the decomposition of surface-bound Si₂H₆ to surface-bound SiH₃SiH₂ and H on Mo(110) with 8.0 coadsorbed O atoms per nm² (supercell area of 1.12 nm²) was studied in r2SCAN+rVV10//rev-vdW-DF2 (remark: the same calculation in rev-vdW-DF2 missed its lab check on clean surfaces' barriers; the layer rearranges into a higher form than its reference, and a lower one may exist), where its ETS relative to the gas-phase reactant equals -2.64 eV.